Calculated properties

compound; system; theory; remark; E_TS − E_IS, with the reactants adsorbed separately as the initial state [eV]
reaction Ru(chd)(CO)3* + O* → Ru(chd)(CO)2* + CO2* on Ru(0001) precovered with 5.0 O per nm²; 1.59 nm² cell, chd: 1,3-cyclohexadiene; optB88-vdW//rev-vdW-DF2; "the same calculation in rev-vdW-DF2 missed its lab check on clean surfaces' barriers; the barrier may be too low, as DFT didn't follow the whole path; DFT didn't follow the whole path"; 1.61
surface reaction SiF_ads + H_ads → HF_ads + Si_ads on Rh(211); -; optB88-vdW//rev-vdW-DF2; the same calculation in rev-vdW-DF2 missed its lab check; 1.94
reaction PhEt* + O* → cyclo[C(CHCH3)CHCHCHCHCH]* + OH* on Mo(110); PhEt: ethylbenzene; rev-vdW-DF2; this method missed its lab check; 1.22
reaction NH2* + O* → NH* + OH* on the Ir(111) surface; -; r²SCAN+rVV10//rev-vdW-DF2; the same calculation in rev-vdW-DF2 missed its lab check; 1.16
reaction Ni(CO)4* + O* → Ni(CO)3* + CO2* on the Ni(111) surface; -; optB88-vdW//rev-vdW-DF2; "the same calculation in rev-vdW-DF2 missed its lab check; the barrier may be far too high, as the path may not begin at the reactant's lowest pose; only an estimate, as no saddle converged; a reactant or product has no intact minimum"; 1.02
the reaction H2* + F* → HF* + H* on Si-terminated MnP-type RhSi(011) (axes b < a < c); -; optB88-vdW//rev-vdW-DF2; "the same calculation in rev-vdW-DF2 missed its lab check; a lower path, on which other bonds change too, may exist"; 1.61